Simulation summary

With r2SCAN+rVV10, we obtain for rhombohedral Na(HNO$_{3}$)$_{3}$(NO$_{3}$) (R3) a density of 1.95 g/cm³, an energy above competing phases of 24 meV/atom and a cohesive energy of 3.69 eV/atom.